Computed values

When Sn3O2I2 (space group C2/m) is calculated with DFT-HSE06, the theoretical Eg^dir is 1.566 eV.

When NaLiCdSnS3Se (space group P1) is calculated with PBEsol+D3, the formation energy from the elements is -0.9 eV/atom.

When W4ZnGeC2 (space group P-6m2) is calculated with DFT-HSE06, the density of states N(E) averaged over approximately EF ± 0.2 eV is 0.328 states/eV per atom.

We ran DFT-r2SCAN on InAl2P3 (space group Pmn21) (remark: without LO-TO splitting) and found that its highest optical phonon frequency at Γ is 454 cm-1.